{"compound": "CuAl2", "space_group": "I4/mcm", "system": "interstitial P, under 1 bar of P2, if no compound forms", "method": "r²SCAN", "remark": "not checked against measurements", "base-10 logarithm of the solid solubility of phosphorus at 100 °C in atoms per matrix atom": -7.0, "base-10 logarithm of the solid solubility of phosphorus at 400 °C in atoms per matrix atom": -5.9, "base-10 logarithm of the solid solubility of phosphorus at 800 °C in atoms per matrix atom": -5.2}
{"compound": "copper", "space_group": "Fm-3m, no. 225", "system": "P at an interstitial site (P(i)), P2 partial pressure of 1 bar, provided no compound precipitates", "method": "PBEsol on rescaled r2SCAN geometries", "remark": "not checked against measurements", "base-10 logarithm of the solid solubility of phosphorus at 100 °C in atoms per matrix atom": -21.3, "base-10 logarithm of the solid solubility of phosphorus at 400 °C in atoms per matrix atom": -13.5, "base-10 logarithm of the solid solubility of phosphorus at 800 °C in atoms per matrix atom": -9.8}
{"compound": "iridium", "space_group": "Fm-3m, no. 225", "system": "one phosphorus atom captured by a single vacancy, vacancies in thermal equilibrium, PH3 and H2 partial pressures of 1 bar each, neglecting compound formation", "method": "PBEsol on rescaled r2SCAN geometries", "remark": "not checked against measurements; beyond the dilute limit, so only a formal value", "base-10 logarithm of the solid solubility of phosphorus at 800 °C in atoms per matrix atom": -1.6}
{"compound": "elemental ruthenium", "space_group": "P63/mmc, no. 194", "system": "P at an interstitial site (P(i)), P2 partial pressure of 1 bar, provided no compound precipitates", "method": "RPBE on rescaled r2SCAN geometries", "remark": "not checked against measurements; the small cell strains the interstitial, raising its energy", "base-10 logarithm of the solid solubility of phosphorus at 100 °C in atoms per matrix atom": -38.9, "base-10 logarithm of the solid solubility of phosphorus at 400 °C in atoms per matrix atom": -23.9, "base-10 logarithm of the solid solubility of phosphorus at 800 °C in atoms per matrix atom": -16.9}